PBEsol run on Ba2 Nb1 O6 Ti1 (No. 123), lanthanum at the barium position (La_Ba), 1/6 substitution finished: density of states within about 0.4 eV of the Fermi level = 0.243 states/eV per atom
PBEsol run on Ga1 N3 Sc2 (No. 164), silicon at the gallium position (Si_Ga), 1/4 substitution finished: substitution energy = -0.7 eV
r2SCAN run on Ti2AlC MAX phase (P63/mmc), neutral Ti vacancy, 32-atom cell, from the pure elements finished: formation energy = 5.8 eV
PBEsol run on rutile VO2(100), thickness t = 9.1 Å finished: density of states within about 0.2 eV of the Fermi level = 0.415 states/eV per atom, spin polarisation near the Fermi level = 87.31 %, largest spin moment on one atom = 1.338 μB
r2SCAN run on rock-salt PbS finished: calculated smallest direct gap = 0.427 eV [measured: smallest direct gap 0.41 eV (rocksalt, 300 K)]
PBE run on Hf3As2S3 (P-62m), (10-10) surface, 18.6 Å film finished: mean distance to the nearest neighbour = 2.527 Å, distance between the film's outermost nuclei = 16.95 Å, shortest distance between two atoms = 2.304 Å
LDA run on Ag1 Cu1 Sc2 (No. 225) finished: density of states within about 0.4 eV of the Fermi level = 0.877 states/eV per atom, energy of mixing from ScAg and ScCu in the Pm-3m structure = 23.00 meV/atom
PBEsol run on Ag1 Ga1 O2(11-20) (No. 156), thickness t = 9.4 Å finished: ionization potential = 6.0 eV
PBE run on MgPbSSe (R3m), (11-20) surface, 4.0 Å film finished: mean distance to the nearest neighbour = 2.543 Å, distance between the film's outermost nuclei = 2.148 Å, shortest distance between two atoms = 2.443 Å
PBEsol run on Hg1 Mg1 Te3 Zn1(11-20) (No. 156), thickness t = 4.5 Å finished: ionization potential = 5.5 eV
MACE-MPA-0+D3(BJ) (machine-learned potential) run on ordered In0.75Ga0.25P (No. 215), lead at the gallium position (Pb_Ga), 1/4 substitution finished: substitution energy = 1.7 eV
SevenNet-0 (machine-learned potential) run on Al1 Ga1 In1 N5 Sc2 (No. 44) (remark: doubtful: the cell and its end members may not have kept one structure) finished: energy of mixing from Sc2InAl2N5 and Sc2InGa2N5 in the Imm2 structure = 6.052 meV/atom
r2SCAN run on Ge1 Pb1 (No. 216), neutral lead-site vacancy (V_Pb), supercell of 32 atoms (remark: doubtful) finished: density of states within about 0.4 eV of the Fermi level = 0.390 states/eV per atom
AM05 run on HfZr (P-6m2), (11-20) surface, 9.5 Å film finished: surface energy = 2.1 J/m2
revPBE run on Co1 Cu2(0001) (No. 164), thickness t = 6.3 Å finished: density of states within about 0.2 eV of the Fermi level = 1.115 states/eV per atom, spin polarisation near the Fermi level = -69.39 %, largest spin moment on one atom = 1.628 μB
PBEsol run on θ-Al2O3 (C2/m), (100) surface, 5.8 Å film (remark: doubtful: it includes the strain energy of another functional's geometry) finished: surface energy = 0.7 J/m2 [measured: Al2O3 (phase not stated): mean surface energy 0.905 J/m² (face)]
TPSS run on Ga3AlAs4 (P3m1) finished: calculated smallest direct gap = 0.727 eV [measured: Ga0.75Al0.25As (alloy, F-43m): band gap 1.81 eV (film, 300 K, direct, reflectivity)]
PBE run on PtNiCu6 (P4/mmm), Ga substituting for Ni, 1 in 4 finished: density of states within about 0.4 eV of the Fermi level = 0.397 states/eV per atom
PBEsol run on C1 Hf2 N5 Zr4 (No. 156) finished: density of states within about 0.4 eV of the Fermi level = 0.280 states/eV per atom
PBE+D3(BJ) run on Al1 Ga3 Se2 Te2 (No. 8) finished: mean distance from Al to its 4 nearest neighbours = 2.531 Å, mean distance from Ga to its 4 nearest neighbours = 2.562 Å
MS2 run on B3 MgSe, iodine at the selenium position (I_Se), dopant: I, 12.5% finished: net spin moment of the cell = 0.980 μB, largest spin moment on one atom = 0.018 μB
PBEsol run on Mo1 N2 Ta1(10-10) (No. 164), thickness t = 7.5 Å finished: mean distance to the nearest neighbour = 2.122 Å, distance between the film's outermost nuclei = 6.228 Å, shortest distance between two atoms = 2.089 Å
LDA run on rutile TiO2(101), thickness t = 7.4 Å finished: electron affinity = 5.0 eV [measured: TiO2 (rutile, P42/mnm): electron affinity 4 eV]
PBE+D3(BJ) run on Hf1 Mo1 S4 Se4 W2 (No. 6), atomically thin sheet, number of layers: 1 finished: cleavage energy = 0.6 J/m2